Simulation summary

The reaction O-H* + Mg(EtCp)2 → O-Mg(EtCp)* + EtCpH (first ligand exchange) on hydroxylated α-Al$_{2}$O$_{3}$(0001) (15.3 bridging OH nm⁻²) (1.37 nm² cell) was studied in r2SCAN+rVV10, where its top of the slab's occupied states referenced to vacuum before the step equals -5.57 eV, its vacuum-aligned lowest empty level of the slab before the surface reaction equals -0.60 eV, its vacuum-referenced highest occupied level of the reacted slab once any volatile product has desorbed equals -5.18 eV and its lowest unoccupied orbital energy of the slab on the vacuum scale after the step, once any gaseous product has left equals -1.18 eV. The etch step (*Si)GeH2Cl + H(g) → *Si• + GeH3Cl(g) (H• breaking the last Ge-Si back bond, from the Ge side) on Si(111), with one H on each top Si atom (1.15 nm² cell) was studied in r2SCAN+rVV10 (remark: its k-points omit Γ, so the gap may be too wide), where its highest occupied orbital energy of the initial slab on the absolute vacuum scale equals -5.34 eV, its LUMO level of the slab before the etch step (E$_{vac}$ = 0) equals -3.91 eV, its vacuum-referenced energy of the slab's highest occupied state after reaction and desorption of any volatile product equals -5.06 eV and its bottom of the slab's unoccupied states relative to vacuum at the end of the step, with any evolved gas removed equals -3.94 eV. The etch step Cl2(g) → Cl (on 1 As) + Cl (on 1 In) (Cl2 breaking its Cl-Cl bond) on unpassivated InAs(110) surface (1.57 nm² cell) was studied in r2SCAN+rVV10 (remark: its k-points omit Γ, so the gap may be too wide), where its highest occupied orbital energy of the initial slab on the absolute vacuum scale equals -5.40 eV and its LUMO level of the slab before the etch step (E$_{vac}$ = 0) equals -3.72 eV. Within r2SCAN+rVV10, the etch step (*Ge)(*GeH)2Ge(OH) + H2O(g) + H2O(g) → (*GeH)2Ge(OH)2 + *GeH + H2O(g) (H2O breaking the Ge-Ge back bond, with a second H2O as the proton's relay) on Ge(110):H (1 H per top Ge) (1.36 nm² cell) (remark: its k-points omit Γ, so the gap may be too wide) is found to have a highest occupied orbital energy of the initial slab on the absolute vacuum scale of -5.12 eV, a LUMO level of the slab before the etch step (E$_{vac}$ = 0) of -3.00 eV, a vacuum-referenced energy of the slab's highest occupied state after reaction and desorption of any volatile product of -5.25 eV and a bottom of the slab's unoccupied states relative to vacuum at the end of the step, with any evolved gas removed of -3.11 eV. Within r2SCAN+rVV10, the etch step (*C)3CH + CH3(g) → (*C)3C• + CH4(g) (CH3• taking H) on diamond(111) fully capped with H (one H per top C, 1.0 ML) (0.88 nm² cell) (remark: its k-points omit Γ, so the gap may be too wide) is found to have a highest occupied orbital energy of the initial slab on the absolute vacuum scale of -3.98 eV, a LUMO level of the slab before the etch step (E$_{vac}$ = 0) of -0.59 eV and a vacuum-referenced energy of the slab's highest occupied state after reaction and desorption of any volatile product of -4.11 eV. The etch step COF2(g) → COF (on 1 Al and 1 N) + F (on 1 Al), with the surface's Al-N formed, and Al-N parted (COF2 breaking its C-F bond) on unpassivated AlN(10$\bar{1}$0) surface (0.93 nm² cell) was studied in r2SCAN+rVV10 (remark: crowded by its periodic images), where its highest occupied orbital energy of the initial slab on the absolute vacuum scale equals -5.85 eV, its LUMO level of the slab before the etch step (E$_{vac}$ = 0) equals -2.73 eV and its outward supercell dipole with surface-bound products minus that of the starting surface equals -0.41 e Å. Within r2SCAN+rVV10, the etch step ClF3(g) → ClF (on 1 As) + 2 F (each on 1 Ga) (ClF3 breaking its Cl-F bond) on unpassivated GaAs(110) surface (1.35 nm² cell) (remark: its k-points omit Γ, so the gap may be too wide) is found to have a highest occupied orbital energy of the initial slab on the absolute vacuum scale of -5.54 eV and a LUMO level of the slab before the etch step (E$_{vac}$ = 0) of -3.86 eV. A neutral Y atom on Al's site in H-covered AlN(000-1) (H on three top atoms in four, 1.00 nm² cell) was studied in r2SCAN+rVV10 (remark: includes a rearrangement of the surface; its k-points omit Γ, so the gap may be too wide), where its highest occupied level of the slab (with Y in the fourth atomic layer, relative to vacuum) equals -3.93 eV, its lowest unoccupied level of the slab (with Y in the fourth atomic layer, relative to vacuum) equals -0.66 eV, its highest occupied level of the slab (with Y in the sixth atomic layer, relative to vacuum) equals -4.02 eV and its lowest unoccupied level of the slab (with Y in the sixth atomic layer, relative to vacuum) equals -0.69 eV. Within r2SCAN+rVV10, the reaction OH* + MeOH → OMe* + H2O (surface group's replacement) on hydroxylated bixbyite Y$_{2}$O$_{3}$(111) facet with bridging OH groups at a density of 3.1 per square nanometre (1.94 nm² cell) is found to have a top of the slab's occupied states referenced to vacuum before the step of -5.14 eV, a vacuum-aligned lowest empty level of the slab before the surface reaction of -1.28 eV and a μ$_{z}$(TS) − μ$_{z}$(initial surface) per cell with z pointing out of the surface of 0.05 e Å. Within r2SCAN+rVV10, the etch step (*O)2SiF2 + HF(g) + HF(g) → (*O)SiF3 + *OH + HF(g) (HF breaking the Si-O back bond, with a second HF as the proton's relay; once the site has reacted with 1 HF) on α-quartz SiO$_{2}$(10$\bar{1}$0) at 7.6 vicinal silanol groups/nm² (1.31 nm² cell) is found to have a highest occupied orbital energy of the initial slab on the absolute vacuum scale of -8.29 eV, a LUMO level of the slab before the etch step (E$_{vac}$ = 0) of -2.08 eV, a vacuum-referenced energy of the slab's highest occupied state after reaction and desorption of any volatile product of -8.26 eV and a bottom of the slab's unoccupied states relative to vacuum at the end of the step, with any evolved gas removed of -2.05 eV. The etch step *ZrF2 + HCl(g) → *ZrF2-Cl + H (on 1 O) (HCl splitting its H-Cl bond) on fluorinated monoclinic ZrO2(001), with 7.5 bridging F per nm² (1.07 nm² cell) was studied in r2SCAN+rVV10, where its highest occupied orbital energy of the initial slab on the absolute vacuum scale equals -8.13 eV, its LUMO level of the slab before the etch step (E$_{vac}$ = 0) equals -3.71 eV and its outward supercell dipole with surface-bound products minus that of the starting surface equals -0.16 e Å. The etch step (*N)2(*NH)Si(OCH3) + H2O(g) → (*N)2(*NH)Si(OH) + CH3OH(g) (H2O replacing OCH3) on β-Si$_{3}$N$_{4}$(0001) slab capped with 6.0 NH$_{2}$/nm² and 6.0 NH/nm² (1.50 nm² cell) was studied in r2SCAN+rVV10, where its highest occupied orbital energy of the initial slab on the absolute vacuum scale equals -4.30 eV, its LUMO level of the slab before the etch step (E$_{vac}$ = 0) equals -0.53 eV and its change in the slab's outward dipole per simulation cell on going from the unreacted surface to the saddle point equals -0.02 e Å. The reaction O-H* + SiMeCl3 → O-SiMeCl2* + HCl (first ligand exchange) on hydroxylated monoclinic HfO2(-111), with 2.3 terminal OH and 2.3 bridging OH per nm² (1.31 nm² cell) was studied in r2SCAN+rVV10, where its top of the slab's occupied states referenced to vacuum before the step equals -7.02 eV, its vacuum-aligned lowest empty level of the slab before the surface reaction equals -2.18 eV, its vacuum-referenced highest occupied level of the reacted slab once any volatile product has desorbed equals -7.09 eV and its lowest unoccupied orbital energy of the slab on the vacuum scale after the step, once any gaseous product has left equals -2.28 eV. A neutral P atom on N's site in H-covered AlN(0001) (H on three top atoms in four, 1.00 nm² cell) was studied in r2SCAN+rVV10 (remark: its k-points omit Γ, so the gap may be too wide), where its highest occupied level of the slab (with P in the fourth atomic layer, relative to vacuum) equals -8.03 eV and its lowest unoccupied level of the slab (with P in the fourth atomic layer, relative to vacuum) equals -4.34 eV.